DFT results

r2SCAN+U+rVV10 predicts that Cu(NO3)2 (Pmn21) has a computed band gap of 2.18 eV.